Calculations on gaseous SiH2Me2⁺ (doublet, cation of: dimethylsilane) with ωB97X-D3(BJ) yield a lowest Hirshfeld spin population on one methyl ligand of 0.05 and a highest Hirshfeld spin population on one methyl ligand of 0.68.
Calculations on gaseous Nb(O)Me3⁺ (doublet, cation of: trimethyloxoniobium) with ωB97X-D3(BJ) yield a lowest Hirshfeld spin population on one methyl ligand of 0.00 and a highest Hirshfeld spin population on one methyl ligand of 0.79.
Calculations on gaseous GeHMe3⁺ (doublet, cation of: trimethylgermane) with ωB97X-D3(BJ) yield a lowest Hirshfeld spin population on one methyl ligand of 0.04 and a highest Hirshfeld spin population on one methyl ligand of 0.70.
With ωB97X-D3(BJ), we obtain for gaseous Ga(MeCp)Me2⁻ (doublet, anion of: dimethyl(methylcyclopentadienyl)gallium) a lowest Hirshfeld spin population on one methyl ligand of 0.09 and a highest Hirshfeld spin population on one methyl ligand of 0.10.